When La4Zn2NbVO12 (space group P-1) is calculated with r2SCAN (remark: the magnetic order is undecided), the largest atom-resolved magnetic moment is 1.47 μ_B, the volume magnetization μ0M is 0.09 T and the energy of the lowest non-ferromagnetic order relative to the ferromagnetic state is 0.0 meV per magnetic atom. When tetragonal Ni9CuZn8TlTe2 (space group I-4m2) is calculated with r2SCAN (remark: the magnetic order is undecided), the largest atom-resolved magnetic moment is 0.19 μ_B, the volume magnetization μ0M is 0.03 T, the Fermi-level spin polarization magnitude is 11 % and the energy of the lowest non-ferromagnetic order relative to the ferromagnetic state is -1.1 meV per magnetic atom.